DFT results

According to DFT-r2SCAN, an O atom (bonded to 2 In and 2 Zn; 3.96 Å from the defect) at an O vacancy (charge 0; the missing O was bonded to 1 In and 3 Zn; nearest metals In at 1.5 Å, Zn at 2.0 Å, Zn at 2.1 Å, Zn at 2.2 Å and Ga at 3.9 Å) in amorphous InGaZnO4 (remark: not checked against measurements; a learned potential made the glass; with the core hole its sign may differ) has an initial-state O 1s core-level binding energy shift relative to the O average in the defect-free film of -0.56 eV and an initial-state chemical shift of the O 1s XPS binding energy from the same atom's defect-free value of -0.01 eV.
According to DFT-HSE06, Ru$_{Hf}$ in baddeleyite-type HfO$_2$ (charge +1, spin 3/2, about C1 symmetry, nucleus: O with 1 Ru at 1.93 Å and 2 Hf at 2.11 Å, 1.93 Å from the atom with the most spin) has an a$_{iso}$(¹⁷O) of -3.65 MHz, a ¹⁷O dipolar hyperfine coupling T (A∥ = a$_{iso}$ + 2T) of -4.79 MHz, a nuclear quadrupole coupling constant of ¹⁷O of -5.02 MHz, a quadrupole asymmetry parameter of 0.31, a spin-up minus spin-down electron count in the atom's Voronoi cell of 0.093 electrons and a PAW-sphere s spin population of the atom of 0.002 electrons.
At the RPBE level, a single Ag adatom at an A step (with a square microfacet) of Co(0001) (remark: the same calculation in r2SCAN+rVV10 missed its lab check on barriers) shows a terrace hopping barrier, upper terrace of 0.042 eV, a migration barrier along the step bottom, by hopping of 0.133 eV, a downhill hopping barrier across the step, from the upper edge of 0.379 eV, an E$_{ES}$ (hopping), descent saddle relative to terrace saddle of 0.313 eV, a descent saddle-point energy for the exchange mechanism, relative to the upper-edge adsorption site of 0.743 eV and an additional step-edge barrier for exchange descent, taken as descent saddle energy minus terrace saddle energy of 0.676 eV.
According to rev-vdW-DF2 on r²SCAN+rVV10 geometries, the reaction Si-N + HF → Si-F + H-N of one molecule with one Si-N bond in amorphous SiOCN with 11% H (modelled as Si40O40N18C10H14) (at one 1.77 Å bond picked as typical, with the attacked Si bonded to 1 O, 2 N and 1 C, and the leaving N to 3 Si at angles of 107° and 122° to the bond) (remark: the same calculation in r2SCAN+rVV10 missed its lab check on reaction energies; the glass is a bond-switching model; the molecule splits at another bond first; the attacked bond doesn't fully break) has an energy of reaction from the separated gas molecule and glass, negative when energetically favored of 0.30 eV.
At the r²SCAN+rVV10 level, W adatom (single) on W(110), top layer W_3Mn in composition (remark: this method missed its lab check on metal adatoms; the added element's arrangement is assumed) shows an E$_{ads}$ (vs. isolated atom, negative = bound) of -6.707 eV.
At the DFT-r2SCAN level, H$_{i}$–H$_{i}$ in theta-Al$_2$O$_3$ (charge 0, Cs symmetry, atom: the other of the defect's two H, with 1 H and 2 Al as neighbours) shows an Einstein frequency along the stiffest axis (all other atoms fixed) of 3190 cm⁻¹, an Einstein wavenumber along the intermediate principal axis (all other atoms fixed) of 1054 cm⁻¹ and an Einstein wavenumber along the softest principal axis (all other atoms fixed) of 936 cm⁻¹.
At the B2GP-PLYP-D3(BJ)//ωB97X-D3(BJ) level, gaseous IrS2 (name: iridium disulfide) (remark: not checked against measurements; a ground state's spin is unsure) shows an IE_ad (rearranged cation structure) of 9.24 eV.
According to r²SCAN-D4//ωB97X-D3(BJ), the gas-phase dissociative ionization e⁻ + GeH2Et → GeH2⁺ (as loosely held pieces) + C2H5 + 2 e⁻ (remark: not checked against measurements) has a thermodynamic energy threshold E$_{thr}$ at 0 K of 10.91 eV.
At the HISS level, an O vacancy near the interface of amorphous HfO2 on amorphous InGaZnO4 (2.4 Å into the amorphous InGaZnO4 from interface 1, at a site bonded to 1 Ga + 2 In + 1 Zn) (remark: one site in one model; one charge is only metastable; the glass itself may hold the carrier; includes a wider rearrangement of the stack; not converged with the cell's size; a lower structure may be missing; the same calculation in HSE06 missed its lab check) shows a Fermi level above the amorphous InGaZnO$_4$ VBM at which charge states +2 and 0 have equal formation energy of 3.78 eV.
At the r²SCAN-D4//ωB97X-D3(BJ) level, the gas-phase ligand exchange NiCl2 + BH3 → NiHCl + BH2Cl (remark: not checked against measurements) shows a Δ$_r$H(298 K) of 55.8 kJ/mol.
According to harmonic transition-state theory on RPBE//rev-vdW-DF2, the reaction Ir(C2H4)2(acac)* + O* → Ir(CH3C(O)CC(CH3)O)(C2H4)2* + OH* on Ir(211) (acac: acetylacetonate) has a log10 of the site-normalized forward rate constant in s⁻¹ at unit coverages, 200 °C of -1.1, a log10 of the site-normalized forward rate constant in s⁻¹ at unit coverages, 300 °C of 1.3, a log10 of the site-normalized forward rate constant in s⁻¹ at unit coverages, 400 °C of 3.1 and a common logarithm of the rate constant of the back reaction in s⁻¹ per site, at 300 °C and unit coverages of -9.5.
According to HSE06 on r²SCAN geometries, an O atom (bonded to 3 In; 3.40 Å from the defect) at an O vacancy holding one H (charge +1; as H on metal; the missing O was bonded to 3 In and 1 Zn; nearest metals In at 2.0 Å, Zn at 2.5 Å, In at 2.6 Å, In at 2.8 Å and In at 3.0 Å) in amorphous In-Zn-O with In:Zn = 5:1 (remark: such values missed their lab check; a learned potential made the glass) has a ¹⁷O quadrupolar coupling constant C_Q of 6.44 MHz.
At the ωB97M-V//r²SCAN+rVV10 level, the etch step (*O)3Si(OH) + HF(g) → (*O)2SiF(OH) + *OH (HF breaking the Si-O back bond, with a neighbouring group of the surface as the proton's relay) on amorphous SiO$_2$ with an OH coverage of 4.1 nm⁻² (initial first coordination shell of one Si: four O neighbors at 1.59, 1.61, 1.64, 1.65 Å, in-plane cell area 1.45 nm²) (remark: r2SCAN+rVV10 missed its lab check on barriers; one patch of a glass that a learned potential made; one site of one small amorphous model; the surface is metastable, as it has a lower form) shows an activation energy E$_a$, referenced to the adsorbed state of 1.02 eV, a transition-state energy relative to the separated reactants of 0.32 eV and an E$_b$,rev of 1.59 eV.
At the scalar-relativistic CCSD(T) level, a free pair of neutral potassium and barium atoms (lowest-energy spin-unrestricted solution found) (remark: unlike r2SCAN's) shows a net number of unpaired spins at a separation of 1.4 Å of 1.
At the B3LYP-D4/C-PCM with no outer waters level, aqueous [Zr(NO3)(OH)3(H2O)2] (distorted octahedral, singlet, ligand bound by 1 O; ligand, in any protonation state: nitrate) shows a r(Zr–O_lig) of 2.297 Å, a d$_{min}$(Zr–OH) of 1.977 Å, a maximum Zr–O bond length to a hydroxide ligand of 1.989 Å, a shortest Zr–OH2 bond length of 2.313 Å and a maximum Zr–O distance to coordinated water of 2.325 Å.
According to transition-state theory on rev-vdW-DF2//r²SCAN+rVV10, tetrakis(dimethylamido)zirconium adsorbed on a full inhibitor layer of aniline (bound by aniline → C6H6N* + ½ H2; 4.5 per nm²), less one molecule per cell, on TiN(100) (clean surface) (in-plane cell area 1.78 nm², pressure of the gas 10 Pa) (remark: not checked against measurements; with estimated vibrations) has a log10 of the equilibrium fractional coverage by the intact molecule at 250 °C, ignoring reactions of -9.6.
According to r²SCAN+rVV10, m-HfO$_2$ (space group P21/c) with substitutional Gd at 3.12% of cation sites and F at 1.56% of anion sites (σ = 0, single SQS configuration, Hf$_{31}$GdO$_{63}$F) has a density of 10.105 g cm⁻³ and an effective phonon frequency of the polar modes of 343 cm⁻¹.
According to scalar-relativistic ωB97M-V, a free pair of neutral sulfur and selenium atoms (lowest electronic state obtained, classical binary collision, repulsive part of the potential only, energy in the centre-of-mass frame) (remark: not checked against measurements) has a cross section for momentum transfer at an energy of 100 eV of 3.67 Å², a cross section for momentum transfer at an energy of 300 eV of 2.13 Å², a cross section for momentum transfer at an energy of 1000 eV of 1.05 Å² and a cross section for momentum transfer at an energy of 3000 eV of 0.500 Å².
According to ωB97M-V/SMD//B3LYP-D4, the second transition state in the aqueous oxidation of the Ga-P bond of GaCl2(H2O)-PH2 (a cluster model of GaP) by Br2 (3 further explicit waters, etchant at 1 mol/L, multistep oxidation; at this point: Ga-P breaks) has a bond order (Wiberg) of the Ga–P linkage to the departing fragment of 0.23, a q$_{IAO}$(central Ga) of 1.01 e and an IAO charge on the leaving P of 0.33 e.
At the HISS level, interstitial H in amorphous Ga-Zn-O with an Ga/Zn atomic ratio of 1/1 (162-atom cell, configuration 8, Fermi energy at the conduction band edge, ½H$_2$ reference) (remark: a learned potential made the glass; the activation energy is too high, to judge by measurements) shows a sum of the lowest formation energy and the long-range migration barrier, charge +1 of 1.15 eV.
At the DFT-HSE06 level, As$_{N}$ in β-Si$_3$N$_4$ [P6$_3$/m] (N site type: 3 × Si at mean 1.74 Å, spin polarization 1 μB at q = -3 and 0 μB at q = -4) (remark: it has rearranged away from the named sites; one charge is never the lowest (negative U); an unsure charge correction) shows a mass-weighted displacement ΔQ between charge states -3 and -4 of 3.81 amu^½ Å and a maximum ionic displacement between the -3 and -4 charge states of 0.35 Å.
According to PBEsol ΔSCF on r²SCAN+rVV10 geometries, a C atom (bonded to O and Cr; one of 5 alike) of intact adsorbed Cr(CO)6 on bare Si(100), with buckled dimers (p(2×2)) (coverage 0.85 per nm²) (remark: its lab check passed, but had no case like this; less sure, as electrons probably drifted into a level that the hole pulls down) has a C 1s BE (vs. E$_{vac}$ of the adsorbate-free surface, one-point calibration to experiment) of 291.90 eV.
At the DFT-HSE06 level, O-deficient site (V_O) with 2 Cl added, close to the a-SiO$_2$/a-InGaZnO$_4$ interface (at a depth of 0.8 Å in amorphous InGaZnO$_4$ from interface 1) (remark: one site in one model; a metastable level; includes a wider rearrangement of the stack; its depth differs with its charge; this method missed its lab check) shows a Fermi level above the amorphous InGaZnO$_4$ VBM at which charge states +2 and +1 have equal formation energy of 1.22 eV.
At the ωB97M(2)//PBE0-D3(BJ) level, the gas-phase reaction [InH]2 → 2 InH (remark: not checked against measurements) shows a dissociation enthalpy (T = 298 K) of 113.0 kJ/mol.